First-principles data

Crystal & Space group & Method & Formation energy [eV per atom] \\
\hline
CoMnAsF & R-3m & r²SCAN+rVV10 & -1.0 \\